Computed values

1. ScZr4Ga [Cmmm]: DFT-PBEsol (remark: without LO-TO splitting) highest phonon wavenumber at q = 0 (without LO–TO splitting) 224 cm⁻¹
2. LaOsSi3 [I4mm], (001) biaxial strain, ε∥ = -3%, ε⊥ = 0: DFT-PBEsol (remark: without LO-TO splitting) highest phonon wavenumber at q = 0 (without LO–TO splitting) 433 cm⁻¹
3. MgTi2W [P4/mmm]: SevenNet-0 (machine-learned potential) (remark: doubtful: it relaxed to a cell whose proportions differ from the given one's by over 8%; without LO-TO splitting) highest phonon wavenumber at q = 0 (without LO–TO splitting) 221 cm⁻¹
4. lanthanum arsenate (LaAsO4) [I41/amd]: DFT-HSE06 (remark: without LO-TO splitting) highest phonon wavenumber at q = 0 (without LO–TO splitting) 872 cm⁻¹
5. TaW5 [Cmmm], at 3 GPa: EAM (force field) (remark: without LO-TO splitting) highest phonon wavenumber at q = 0 (without LO–TO splitting) 230 cm⁻¹
6. Ca2AgCd [Fm-3m]: DFT (LDA) (remark: without LO-TO splitting) highest phonon wavenumber at q = 0 (without LO–TO splitting) 206 cm⁻¹
7. RuPtO4 [Cmmm], at 4 GPa: DFT-PBEsol (remark: without LO-TO splitting) highest phonon wavenumber at q = 0 (without LO–TO splitting) 746 cm⁻¹
8. Nb3AlC [Pm-3m]: DFT-r2SCAN (remark: without LO-TO splitting) highest phonon wavenumber at q = 0 (without LO–TO splitting) 668 cm⁻¹
9. AgCdAsS4 [I-4]: MACE-MPA-0 (machine-learned potential) (remark: without LO-TO splitting) highest phonon wavenumber at q = 0 (without LO–TO splitting) 347 cm⁻¹
10. B27 titanium monosilicide, under biaxial strain of -0.5% in the (001) plane: DFT-HSE06 (remark: without LO-TO splitting) highest phonon wavenumber at q = 0 (without LO–TO splitting) 480 cm⁻¹
11. NbNiCo4 [F-43m]: DFT-r2SCAN (remark: doubtful; without LO-TO splitting) highest phonon wavenumber at q = 0 (without LO–TO splitting) 391 cm⁻¹
12. Mg3Zn2Se5 [I-4m2]: DFT-r2SCAN (remark: without LO-TO splitting) highest phonon wavenumber at q = 0 (without LO–TO splitting) 345 cm⁻¹
13. P2Te2S [R-3m]: vdW-DF-C09 (remark: without LO-TO splitting) highest phonon wavenumber at q = 0 (without LO–TO splitting) 337 cm⁻¹
14. B2Al4P5As [P3m1], under biaxial strain of +1.5% in the (0001) plane: DFT-PBEsol (remark: without LO-TO splitting) highest phonon wavenumber at q = 0 (without LO–TO splitting) 705 cm⁻¹
15. RbInS2 [I-4m2]: DFT-r2SCAN (remark: without LO-TO splitting) highest phonon wavenumber at q = 0 (without LO–TO splitting) 295 cm⁻¹
16. MoSe3 [P6322]: DFT-PBEsol (remark: without LO-TO splitting) highest phonon wavenumber at q = 0 (without LO–TO splitting) 280 cm⁻¹